First-principles data

[DFT-r2SCAN] GaMn3V2 (No. 65): bulk modulus = 95 GPa
[r2SCAN+rVV10] ordered Sr0.75Ca0.25O (No. 65): bulk modulus = 101 GPa
[r2SCAN+rVV10] MgHg2Te3 (Imm2): bulk modulus = 41 GPa
[r2SCAN+rVV10] Hg3Se2S (No. 9): bulk modulus = 56 GPa